Computed values

Task: estimate the PET-OMat-S (machine-learned potential) result for In3Al2GaN5Sb (space group Cm) (remark: without LO-TO splitting).
Answer: maximum zone-center phonon frequency (no LO-TO splitting) 702 cm⁻¹

Task: estimate the PBEsol result for Cs2SeO3 (space group P321) (remark: without LO-TO splitting).
Answer: maximum zone-center phonon frequency (no LO-TO splitting) 790 cm⁻¹